First-principles data

crystal  space group  theory  theoretical E_gap [eV]
Cs3RbCdCr3Br12  R-3  DFT-HSE06  1.02
ZrTi3Mn4Fe4  R3m  DFT-r2SCAN  0.00
RbNa(NO3)2  I-42d  GW (G0W0 from r²SCAN)  8.32
Sr3VO5  P4/ncc  DFT-HSE06  2.48